Computed values

Calculations on N bound to a monovacancy in zirconium in P63/mmc (N in 5-fold Zr coordination) with r²SCAN yield a shortest N-Zr distance of 2.19 Å, a distance of N from the nearest ideal Zr site (an occupied one) of 2.17 Å and a distance of N from the nearest vacated Zr site of 2.4 Å.